Calculated properties

Q: What does HSE06 give for Cu3ScS4 (space group Cmmm)?
A: The density of states N(E) averaged over approximately E$_F$ ± 0.2 eV is 0.397 states/eV per atom.

Q: What does HSE06+BSE give for Sn$_2$ZrF$_8$ (space group No. 12) (biaxial ε$_∥$ = -1.2%, (001) plane)?
A: The E$_b$ (lowest direct exciton) is 0.937 eV, the photon energy of the first optically allowed exciton resonance is 4.195 eV and the 589 nm refractive index with excitonic contributions included is 1.898.

Task: estimate the r²SCAN+D3(BJ) result for Al$_5$P$_3$As$_2$ (space group No. 44).
Answer: calculated energy gap 1.79 eV

Task: estimate the PBEsol result for MgAg$_2$SiTe$_4$ (space group No. 82).
Answer: electron effective mass 0.10 m_0

Task: estimate the HSEsol result for CsRb$_2$BiF$_6$ (space group No. 146).
Answer: calculated energy gap 6.19 eV

Q: What does r2SCAN give for TiAlC$_2$ (space group No. 123)?
A: The mass per unit volume is 4.115 g/cm³, the average distance from each atom to its closest neighbor is 2.148 Å, the unit cell dimension a is 3.038 Å, the cell parameter along the c axis is 4.323 Å and the mean distance between the titanium site and the 6 closest atoms is 2.153 Å.

Q: What does PBEsol give for CuNbO$_3$ (space group No. 148) (remark: without LO-TO splitting)?
A: The ω$_{max}$(Γ) is 667 1/cm.

Task: estimate the vdW-DF3-opt2 result for BaSr$_2$ZnSi$_2$O$_8$ (space group No. 164).
Answer: cell volume per atom 13.2 A^3/atom

Task: estimate the HSE06 result for Ag$_2$HgSe$_4$ (space group No. 88).
Answer: electron effective mass 0.32 m_0

Q: What does r2SCAN give for WAlO$_4$ (space group No. 12)?
A: The Debye temperature derived from elastic moduli is 690.5 K.

Q: What does r2SCAN give for Zr$_2$NbAu (space group No. 123)?
A: The phonon resistivity ρ$_{ph}$ perpendicular to c at T = 300 K is 31.32 μΩ-cm, the c-axis resistivity due to electron-phonon scattering at 300 K is 34.59 μΩ-cm, the electron-phonon coupling constant λ is 0.791 and the mean free path l$_e$ of conduction electrons at 300 K is 3.112 nm.

Q: What does SCAN give for ZrVMo (space group No. 74)?
A: The density of states N(E) averaged over approximately E$_F$ ± 0.2 eV is 1.062 states/eV per atom.

Task: estimate the r2SCAN result for W$_4$VRu (space group No. 123).
Answer: ρλ product along [001] 16.31 10⁻¹⁶ Ω m²

Task: estimate the BEEF-vdW result for Mg$_2$SnSiAs$_4$ (space group No. 82).
Answer: cell volume per atom 26.6 A^3/atom

Q: What does LAK give for LaAg$_3$Al$_2$ (space group No. 65) (remark: doubtful: it includes the strain energy of another functional's geometry)?
A: The enthalpy of formation is -0.25 eV/atom.

Task: estimate the PBEsol result for Ca$_3$In$_2$O$_6$ (space group No. 139).
Answer: lowest Γ-point phonon frequency excluding acoustic modes (imaginary reported as negative) -158.5 1/cm, mean electronic dielectric constant ε$_∞$ 4.343 and directionally averaged long-wavelength refractive index 2.084